Within r2SCAN+rVV10, LiMg4Sn2B6 in P-3m1 is found to have a signed distance to the hull of all other phases (positive above) of 61 meV atom⁻¹ and a density of states at the Fermi energy of 0.26 per eV per atom.
SrH2 in P63/mmc was studied in phonons at Γ and the response to a field (r2SCAN+rVV10), where its static relative permittivity supplied to AMSET equals 20.5 and its effective phonon energy for polar optical scattering equals 106 meV.
Within GGA-PBEsol, LiAgB2 in R3m is found to have an enthalpy of formation of 0.09 eV/atom.
Within r²SCAN, MoSi2-type Zr2Pd in I4/mmm is found to have an Allen-Dynes logarithmic average frequency ωln calculated with the r2SCAN functional of 11.5 meV, an intrinsic London penetration depth calculated with r²SCAN of 51 nm, a clean-limit coherence length (r2SCAN) of 1665 nm and a λ⟨ω²⟩ (r2SCAN) of 86 meV².
Ti2B2C in R-3m was studied in DFT-LDA, where its net spin moment equals 0.00 Bohr magnetons per atom.
NaBi(CO3)2 in R-3 was studied in HSE06, on the structure from r2SCAN, of the electrons alone, at long wavelengths, where its n (HSE06) equals 1.788 and its optical birefringence from the HSE06 hybrid functional equals 0.332.
NaNb3Au2 in P4/mmm was studied in GGA-PBEsol, where its electron-phonon resistivity at 300 K equals 32.8 μΩ cm.
Li3Pt4Al in P-6m2 was studied in r²SCAN, where its atomic volume equals 13.7 Å³ per atom.
Within r2SCAN+rVV10, LaCuOS in P4/nmm is found to have an enthalpy of formation of -2.30 eV/atom.
Within r²SCAN, Cu3VO4 in Pmn21 is found to have a net spin moment of 0.00 Bohr magnetons per atom.
HfCu2Si2 in I4/mmm was studied in PBEsol, quasi-harmonic to first order, where its mean linear thermal expansivity at 300 K calculated with the PBEsol functional equals 11.0 ppm/K, its DFT-PBEsol average linear TEC in the range 300–1000 K equals 12.0 ppm/K, its thermodynamic Gruneisen parameter γth from PBEsol at T = 300 K equals 1.95 and its PBEsol thermal pressure coefficient at 300 K equals 5.19 MPa/K.
Within r2SCAN, from the Fermi surface, Fe2NiIr in I4/mmm is found to have an average Drude plasma frequency of 4.27 eV.
PbBe2N2 in I4/mcm was studied in r²SCAN, where its enthalpy of formation equals -0.47 eV/atom.
Within r²SCAN, Pd3Bi5Sb in P31m is found to have an atomic volume of 25.6 Å³ per atom.
InSbTe3 in R3m was studied in r2SCAN+rVV10, where its net spin moment equals 0.00 Bohr magnetons per atom.
Within r2SCAN+rVV10 with independent particles and HSE06's gap, Ba3HfS5 in I4/mcm is found to have an IPA optical dielectric constant of 5.63, a spread in the absorption edge across light polarizations of 0.61 eV, a photovoltaic efficiency limit for an absorber thickness of 500 nm of 16.0 % and an optical absorption coefficient α at 589 nm of 0.00 per μm.